Calculations on the reaction N-H* + HfCp2Cl2 → N-Hf(C5H5)2Cl* + HCl (HfCp2Cl2 = dichlorobis(cyclopentadienyl)hafnium) at a full inhibitor layer of acetic acid (bound by AcOH + NH2* → C2H3O2* + NH3; 4.3 per nm²) on non-crystalline Si₃N₄ with 4.3 surface NH₂ and 4.3 surface NH per square nanometer (in-plane cell area 1.16 nm²) with HSE06-D3(BJ)//r2SCAN+rVV10 (remark: not checked against measurements; a spectator ligand has slipped on or left its metal; its edge-sharing tetrahedra may be unusually reactive; one patch of a glass that a learned potential made; the slab has a lower form) yield a ΔEr for forming the adsorbed products from the non-interacting reactants of 2.63 eV. With a mean-field microkinetic model on optB88-vdW//rev-vdW-DF2 (worse than guessing on published processes), we obtain for Mo thermal ALD on Mo(110) (precursor: Mo(allyl)Cp(CO)2, reactant: O₂) (doses: 10 Pa for 2 s then 100 Pa for 10 s, with 5 s purges) (remark: this model missed its lab check; the precursor already loosens a ligand as it lands; the model has no sink for the precursor's carbon, so any that stays limits growth; saturation is unsure, as dense layers rebuild the surface) an onset temperature of the ALD window in a scan from 50 to 400 °C of 400 °C. With scalar-relativistic PBE0, we obtain for the Cs–Re pair (neutral atoms, isolated) (lowest-energy state found, with respect to the isolated atoms) (remark: not checked against measurements) a pair potential V(r) at r = 0.9 Å of 510.9 eV, a pair potential V(r) at r = 1 Å of 325.7 eV and a pair potential V(r) at r = 1.1 Å of 210.7 eV. Calculations on the gas-phase ion-pair formation e⁻ + Rh(C5Me5)(C2H4) → Rh(C5Me5)⁻ + C2H4⁺ + e⁻ with r2SCAN-D4//ωB97X-D3(BJ) (remark: not checked against measurements) yield a thermochemical threshold at 0 K of 11.70 eV. Calculations on the CH₂CHCHCO* fragmentation step giving CH₂CHCH* + CO* on an Ir(211) slab with optB88-vdW//rev-vdW-DF2 (remark: not checked against measurements) yield a reaction energy at infinite separation of the adsorbed species of -1.12 eV. Calculations on w-ZnO:Ca with Ca at 8.33% of cation sites ((0001) film, +1% epitaxial strain, one Zn₄₄Ca₄O₄₈ SQS supercell, single-domain state) with r2SCAN (remark: not checked against measurements) yield a stiffness matrix element C11 of 195 GPa, a stiffness matrix element C12 of 120 GPa, a stiffness matrix element C13 of 106 GPa, a stiffness matrix element C33 of 167 GPa and a stiffness matrix element C44 of 40 GPa. With transition-state theory on optB88-vdW//r2SCAN+rVV10, we obtain for the reaction Ru(PhEt)(Et-chd) → Ru(PhEt)* + Et-chd* (Ru(PhEt)(Et-chd) = (1-ethyl-1,4-cyclohexadiene)(ethylbenzene)ruthenium) at a full inhibitor layer of (dimethylamino)trimethylsilane (bound by SiMe3(NMe2) → SiC5H14N* + ½ H2; 1.9 per nm²), less one molecule per cell, on clean Ru(0001) (1.57 nm² supercell, gas pressure 10 Pa) (remark: not checked against measurements; a by-product's leaving isn't counted; from a constrained structure, not a true saddle; the inhibitors move aside, over an unknown barrier; the product can fall back, so it assumes a further step that takes 1 s; with estimated vibrations) a log10 of the net rate per site in s⁻¹ at 150 °C, ignoring competing reactions of 4.1, a log10 of the net rate per site in s⁻¹ at 250 °C, ignoring competing reactions of 2.9 and a log10 of the net rate per site in s⁻¹ at 350 °C, ignoring competing reactions of 0.2. Calculations on a Zn atom (bonded to 4 O; 3.87 Å from the defect) at interstitial H (charge -1; as H on metal; nearest metals In at 1.7 Å, Zn at 2.7 Å, In at 2.7 Å, Zn at 3.9 Å and Ga at 3.9 Å) in low-density amorphous InGaZnO₄ (5.53 g/cm³) with r2SCAN (remark: such values missed their lab check; a learned potential made the glass; usually not the lowest form at this charge; includes a lasting rearrangement of the glass; the sign means little, as η is near 1) yield a ⁶⁷Zn NQCC (C_Q) of -15.4 MHz and an asymmetry ηQ of the quadrupole coupling tensor of 0.93.